Simulation summary

A-type Y2O3 (P-3m1), +2.25% uniaxial strain along [1-100], other dimensions held; r2SCAN; calculated band gap: 4.59 eV; vs measured: unstrained Y2O3 (cubic, Ia-3): band gap 5.6 eV